Simulation summary

When adsorbed CF$_{3}$CO on Rh(100) is calculated with RPBE//rev-vdW-DF2 (remark: the same calculation in rev-vdW-DF2 missed its lab check), the formation energy relative to H$_{2}$O(g), CH$_{4}$(g), HF(g) and H$_{2}$(g) is 4.66 eV.

When Mg on Si's site next to Si on C's site in 4H-SiC (P63mc) (4H polytype, charge -1, spin 1/2, on the quasi-cubic site of C and the quasi-cubic site of Si, about C3v symmetry, nucleus: Si with 4 C at 1.90 to 1.91 Å, 3.26 Å from the atom with the most spin) is calculated with DD-PBE0 on HSE06 geometries (remark: the isotropic part lacks core polarization), the ²⁹Si Fermi contact term is -24.6 MHz and the anisotropic HF interaction constant b for ²⁹Si (defined by A∥ = a + 2b) is -0.25 MHz.

When Sc diffusion by exchange with a vacancy in molybdenum hemicarbide (Pbcn, No. 60) (substituting for Mo, with an Mo vacancy partner, cell setting a < c < b) is calculated with PBEsol on r²SCAN geometries (remark: the same calculation in r2SCAN missed its lab check), the diffusion activation energy at constant vacancy concentration is 2.71 eV.

We ran r²SCAN molecular dynamics on one impact of a neutral 25 eV Ne atom on NH$_{2}$/NH-terminated amorphous Si$_{3}$N$_{4}$ after structural rearrangement (target at 0 K, bombarded at normal incidence, line of incidence 1.12 Å from N (4.2 Å below the surface) and 0.41 Å from Si (5.2 Å below), depth zero at the highest host atom, negative on the vacuum side) (remark: one trajectory, not a mean; a learned potential made the glass) and found that its E$_{kin}$ of the slab at 26.4 fs is 0.35 eV, its E$_{kin}$ of the slab at 31.5 fs is 3.88 eV, its E$_{kin}$ of the slab at 36.5 fs is 6.44 eV, its E$_{kin}$ of the slab at 46.9 fs is 7.52 eV, its E$_{kin}$ of the slab at 73.9 fs is 6.80 eV and its E$_{kin}$ of the slab at 115.9 fs is 8.67 eV.

We ran DFT-PBEsol on calcium-doped Hf$_{0.5}$Zr$_{0.5}$O$_{2}$ in the polar Pca2_1 phase, Ca on 6.25% of cation sites with compensating V_O on 3.12% of O sites (film orientation (111), biaxial strain -2%, one Hf$_{15}$Zr$_{15}$Ca$_{2}$O$_{62}$ SQS, switching path: uniform, via Pbcm, oxygen through the cation planes) (remark: the same calculation in r2SCAN+rVV10 missed its lab check; real films switch at far lower fields) and found that its forward-switching intrinsic E$_{c}$, from the steepest gradient of the energy–polarization path is 16.3 MV/cm and its intrinsic E$_{c}$ from the steepest slope of the path (backward) is 18.3 MV/cm.

We ran optB88-vdW//rev-vdW-DF2 on HfBr$_{2}$/HfSi(210) (Si termination, lattice parameters b < c < a) (remark: the same calculation in rev-vdW-DF2 missed its lab check) and found that its formation energy (reference species: Hf(s), HBr(g), H$_{2}$(g)) is -4.31 eV.

We ran harmonic transition-state theory on optB88-vdW//rev-vdW-DF2 on CH$_{3}$C(CH)NC(ads) → CH$_{3}$CCH(ads) + CN(ads) on mixed-terminated (Ni/Si) NiSi(111) (remark: the same calculation in rev-vdW-DF2 missed its lab check on barriers) and found that its 300 °C reverse rate constant per site at unit coverages, log10(k/s⁻¹) is 2.6.

When an In atom (with a share of the trapped electrons; neighbours O at 2.13, 2.13 and 2.18 Å; nearest metal Ga at 2.60 Å; 2.73 Å from the defect) at interstitial H (charge -1; as a hydroxyl; nearest metals In at 2.7 Å, In at 2.7 Å, In at 2.7 Å, In at 2.8 Å and Ga at 3.1 Å) in amorphous In-Ga-Zn oxide (In:Ga:Zn = 3:1:1) is calculated with HSE06 ΔSCF on r²SCAN geometries (remark: not checked against measurements; a learned potential made the glass; metals trap two of the electrons, and in HSE06 such forms are almost never as stable as charge +1; includes a lasting rearrangement of the glass; without the cell's charged background, about 0.2 eV higher per unit of positive charge), the In 3d XPS binding energy shift vs. the mean over In atoms in the defect-free film is 0.10 eV.

We ran G0W0@ωB97X-D3(BJ)//ωB97X-D3(BJ) on gaseous CHClI2 (name: chlorodiiodomethane) and found that its binding energy of occupied level 7, counted from the highest, with levels of like energy grouped is 14.6 eV, its binding energy of occupied level 8, counted from the highest, with levels of like energy grouped is 16.1 eV and its binding energy of occupied level 9, counted from the highest, with levels of like energy grouped is 19.9 eV.

We ran r²SCAN+rVV10 on an isolated Si adatom on Mg(0001) and found that its closest Mg separation at the diffusion saddle point (lowest-barrier hop) is 2.61 Å, its height h at the TS of the most favorable hop, above the top atom of the clean surface is 1.78 Å and its magnitude of the adatom's Hirshfeld magnetic moment (spin only) at the easiest hop's transition state is 0.00 Bohr magnetons.

When Cd$_\text{In}$ in indium monophosphide (most stable configuration of each charge state) is calculated with DD-r²SCAN, the isotropic elastic dipole in charge state -1 with the Fermi level at the VBM (positive for lattice expansion) is -0.2 eV.

We ran optB88-vdW on rev-vdW-DF2 geometries on an ordered monolayer of the amine C10H6F17N (R-NH2 → RNH2*, R = 1H,1H,2H,2H-perfluorodecyl) on clean (001) surface of monoclinic ZrO$_{2}$ (molecules packed at 1.86 per nm², 1 to a cell) (remark: not checked against measurements; the surface may rebuild to a lower form) and found that its per-molecule reaction energy ΔE$_{r}$ (from the uncoated surface and gaseous reactant, ΔE$_{r}$ < 0 favorable) is -2.51 eV.

When Bi solute in the Σ19 (331)/[1-10] symmetrical tilt grain boundary of fcc Cu (on the Cu site under the strongest compression, 1 solute/1.11 nm²) is calculated with DFT-r2SCAN (remark: this method missed its lab check), the solute segregation energy, referenced to a substitutional site in bulk Cu (negative values favour segregation) is -0.11 eV.

We ran LAK on r²SCAN geometries on a Zn atom (bonded to 4 O; 3.94 Å from the defect) at an O vacancy (charge 0; the missing O was bonded to 3 In; nearest metals In at 1.9 Å, In at 2.0 Å, In at 2.6 Å, Ga at 2.7 Å and Ga at 3.2 Å) in amorphous In-Ga-Zn oxide (In:Ga:Zn = 2:1:3) (remark: such values missed their lab check; a learned potential made the glass) and found that its ⁶⁷Zn NMR quadrupolar coupling parameter C_Q is 12.2 MHz.

We ran optB88-vdW//rev-vdW-DF2 on AlH2(Me-amd) adsorbed on Al-terminated Ni2Al3(10-11) (Me-amd: N,N'-dimethylacetamidinate) (remark: the same calculation in rev-vdW-DF2 missed its lab check on binding energies) and found that its harmonic Gibbs free energy of adsorption at 10 Pa and 200 °C is -1.34 eV, its harmonic Gibbs free energy of adsorption at 10 Pa and 300 °C is -0.99 eV and its harmonic Gibbs free energy of adsorption at 10 Pa and 400 °C is -0.65 eV.

When Ce$_\text{Zr}$ in ordered Hf$_{0.5}$Zr$_{0.5}$O$_{2}$ (Cmmm, No. 65) is calculated with r²SCAN with HSE06 band edges (remark: not checked against measurements), the E$_{ZPL}$ (hole capture, initial charge -1) is 3.58 eV, the lattice relaxation energy for hole capture by the -1 charge state is 1.02 eV, the average phonon energy for hole capture in charge state -1 is 77 meV, the lower-bound estimate of the Huang–Rhys parameter S for hole trapping in charge state -1 is 13.3, the classical barrier ΔE$_{b}$ for non-radiative hole capture in the -1 charge state is 1.60 eV and the emission linewidth at 300 K for hole capture by the -1 charge state is 0.69 eV.

We ran PBEsol ΔSCF on r²SCAN+rVV10 geometries on a Cl atom (in Cl3Ta; bonded to Ta; accepting an H bond from N; Cl-Ta 2.51 Å) of the adsorbed product of the step N-TaCl4* + H → N-TaCl3* + HCl (earlier: TaCl5 binds at N-H and loses Cl as HCl) on θ-TaN(0001), with a full layer of NH in the places of the next N (coverage 1.12 × 10¹⁴ cm⁻²) (remark: not checked against measurements; an idealized termination; the program warned about the relaxation's electronic state; the slab is probably too thin, so it may be 0.4 eV off; the product may have lower forms) and found that its ΔE$_{B}$(Cl 2p3/2) + Φ(adsorbate-free surface), relative to the average over 5 Cl bonded to Ta in gaseous TaCl$_{5}$ is -5.56 eV.

We ran DFT-r2SCAN on a Zn atom (bonded to 5 O; 3.93 Å from the defect) at interstitial H (charge +1; as a hydroxyl; nearest metals Zn at 2.2 Å, Zn at 2.3 Å, Zn at 2.5 Å, Zn at 2.7 Å and Zn at 2.7 Å) in amorphous In-Zn oxide (In:Zn = 1:3) (remark: not checked against measurements; a learned potential made the glass; without the cell's charged background, about 0.2 eV higher per unit of positive charge; with the core hole its sign may differ) and found that its ΔE$_{B}$(Zn 1s, initial state) with respect to the pristine-film Zn average is -0.28 eV and its Zn 1s BE shift (initial state only, same atom, defective minus pristine) is 0.14 eV.

We ran DFT-HSE06 on N_O in amorphous In-Ga-Zn-O (In:Ga:Zn = 2:2:1) (at an O site with original bond lengths of 1.85 and 1.86 Å (Ga–O) and 2.25 Å (In–O), E$_{F}$ at the CBM, relative to ½N$_{2}$ and ½O$_{2}$) (remark: a learned potential made the glass; not checked against measurements, and a related check on crystals missed; one site in one model) and found that its ΔE$_{f}$ (charge +1) is 5.23 eV.

We ran DFT-HSE06 on the In$_\text{Ga}$-V$_\text{N}$ associate in gallium mononitride (charge 0, spin 1/2, about Cs symmetry, nucleus: In with 3 N at 2.15 to 2.20 Å, part of the defect, 2.86 Å from the atom with the most spin) and found that its NQCC of ¹¹⁵In is -44.6 MHz, its asymmetry parameter of the electric-field-gradient (EFG) tensor is 0.29, its local spin population from Voronoi analysis is 0.077 electrons, its s-orbital spin population in the atom's PAW sphere is 0.002 electrons, its atomic p spin population ρ$_{p}$ (PAW sphere) is 0.020 electrons and its d contribution to the site's PAW-sphere spin magnetisation is 0.019 electrons.

When a top Y atom (originally bonded to 5 O) carrying 3 Cl and 2 NH3 (the surface has 3 H on its O atoms) on clean Y$_{2}$O$_{3}$(111), bixbyite (D5_3) structure (cell area 1.94 nm²) is calculated with r²SCAN+rVV10 (remark: a state may be metastable), the Bader atomic charge of Y is 2.21 e, the Q$_{Bader}$(ligands, total) is -2.39 e, the Y atom outward displacement is 1.01 Å, the shortest bond length between the Y atom and the surface is 2.20 Å and the remaining surface coordination of the Y atom, ligands excluded is 3.

When a vanadium atom occupying a Ta lattice site in ferroelectric lithium metatantalate (R3c, No. 161) is calculated with DFT-r2SCAN, the vanadium Bader net charge at a total defect charge of -3 is 1.71 e.

We ran ωB97X-D3(BJ) on the reactant complex of the gas-phase abstraction Rh(EtCp)(CO)2 + OH → Rh(cyclo[C(CH2CH2)CHCHCHCH])(CO)2 + H2O (spin doublet) and found that its d(C–H) for the bond broken by the reaction is 1.10 Å, its Mayer bond order (MBO) of the C–H bond cleaved during the reaction is 0.97, its distance between the O and H atoms that become bonded in the reaction is 2.50 Å and its Mayer bond order of the O–H bond formed in the reaction is 0.00.

We ran r²SCAN+rVV10 on the etch step *RuCl3 + *Cl → RuCl4(g) (the Ru is an adatom, and takes Cl from the terrace) on Ru(10-10) with 6.5×10¹⁴ cm⁻² Cl adsorbed on the terrace (cell area 0.92 nm²) (remark: its electronic state is in doubt; r2SCAN+rVV10's magnetism here may be an artefact) and found that its zero-point energy correction to the barrier height is -0.01 eV.

We ran DFT-HSE06 on a Ga dangling bond (backed by three N) with added Br near the interface of Si3N4 on the polar faces of GaN (0.6 Å into the GaN from interface 1, the Ga face, (0001), of GaN against Si3N4) (remark: one site in one model; the defect moves or rebonds away from this site; the site was built around H, so may be tight; a lower structure may be missing; the passivant also bonds to other atoms; not checked against measurements) and found that its energy gain on capture of a neutral Br atom from vacuum (Fermi level at the GaN conduction-band minimum, positive if exothermic) is 1.05 eV.

When a vanadium atom occupying an Al lattice site in α-aluminum(III) oxide (R-3c, No. 167) (charge +1, spin 1/2, about C1 symmetry, nucleus: O with 1 V at 1.80 Å and 3 Al at 1.91 to 2.07 Å, 1.8 Å from the atom with the most spin) is calculated with DD-PBE0 on HSE06 geometries, the Fermi contact hyperfine coupling a$_{iso}$ of ¹⁷O is 5.95 MHz, the ¹⁷O anisotropic hfi parameter (A∥ − a)/2 is 0.91 MHz, the ¹⁷O NQCC is 1.82 MHz and the local spin population from Voronoi analysis is -0.025 electrons.

We ran TASK on interstitial H near the interface of Al2O3 on In-terminated InAs(001) (0.1 Å into the amorphous Al2O3 from interface 2, the lower cation-terminated (001) face of InAs against Al2O3, bonded to 1 O at charge +1, bonded to 1 O at charge -1) (remark: one site in one model; one charge is only metastable; includes a wider rearrangement of the stack; the H stays a proton, with its electrons on the stack's own atoms; an unsure charge correction; the same calculation in HSE06 missed its lab check) and found that its thermodynamic charge transition level ε(+1/-1) referenced to the InAs valence band maximum is 0.78 eV.

When an O atom (in OH; bonded to H, and to Si of the surface; accepting an H bond from O) of reacted O3 (split into OH (with H from the slab, on Si) and HO2 (with H from the slab, on Si)) on α-cristobalite SiO2(101) with 4.9 Si-H per nm² (coverage 0.61 per nm²) is calculated with r²SCAN ΔSCF on r²SCAN+rVV10 geometries (remark: not checked against measurements; other products may be lower), the ΔBE(O 1s) vs. O bonded to O in O$_{3}$(g) is -3.02 eV, the initial-state O 1s CLS vs O bonded to O in O$_{3}$(g) is -2.40 eV and the screening contribution to the O 1s binding energy shift vs. O bonded to O in gaseous O$_{3}$ is -0.62 eV.

We ran DFT-r2SCAN on an In atom (bonded to 5 O; 3.59 Å from the defect) at interstitial H (charge -1; as H on metal; nearest metals In at 1.8 Å, Zn at 2.0 Å, Ga at 2.7 Å, In at 2.8 Å and Zn at 2.9 Å) in amorphous In-Ga-Zn-O (In:Ga:Zn = 3:1:2) (remark: not checked against measurements; a learned potential made the glass; usually not the lowest form at this charge; includes a lasting rearrangement of the glass; without the cell's charged background, about 0.2 eV higher per unit of positive charge; with the core hole its sign may differ) and found that its ΔE$_{B}$(In 1s, initial state) with respect to the pristine-film In average is -0.17 eV and its In 1s BE shift (initial state only, same atom, defective minus pristine) is -0.02 eV.

When Li/Al co-substituted ZnO in the layered hexagonal phase, kept flat, with cation-site fractions of 8.33% and 8.33%, respectively (zero external stress, random alloy modelled by one Zn$_{40}$Li$_{4}$Al$_{4}$O$_{48}$ SQS) is calculated with r²SCAN+rVV10, the mean atomic charge of Zn from Bader analysis is 1.31 e, the mean atomic charge of Li from Bader analysis is 0.90 e, the mean atomic charge of Al from Bader analysis is 2.58 e and the mean atomic charge of O from Bader analysis is -1.38 e.

We ran PW6B95-D3(BJ)//ωB97X-D3(BJ) on the gas-phase oxidative addition Rh(EtCp) + HF → RhH(EtCp)F (remark: the same calculation in ωB97M-V missed its lab check on activation energies) and found that its 298 K activation enthalpy for the singlet channel measured from the separated-reactant asymptote is 14.5 kJ/mol.

We ran HSE06 on r²SCAN geometries on a Ga atom (bonded to 5 O; 3.67 Å from the defect) at an O vacancy holding two H (charge +2; as one H on metal and a hydroxyl; the missing O was bonded to 3 Ga; nearest metals Ga at 1.9 Å, Ga at 2.3 Å, Ga at 2.5 Å, Ga at 2.7 Å and Ga at 2.9 Å) in Ga$_{2}$O$_{3}$ (amorphous) (remark: such values missed their lab check; a learned potential made the glass) and found that its ⁷¹Ga quadrupolar coupling constant C_Q is 25.8 MHz.